* Pt(MeCp)Me3 adsorbed on hydroxylated wurtzite ZnO(0001), with 5.6 bridging OH per nm², coverage 0.92 per nm², intact: r2SCAN+rVV10 (remark: partly dissociated, with a bond stretched by over 18%; the slab has an unscreened polarization field; a bond of the surface opens) shortest adsorbate–surface Pt–O distance 2.17 Å, shortest adsorbate–surface C–Zn distance 2.18 Å, largest Δr(Pt–C) upon adsorption 1.510 Å, largest change in C-C bond length on adsorption -0.041 Å, largest Δr(C–H) upon adsorption 0.014 Å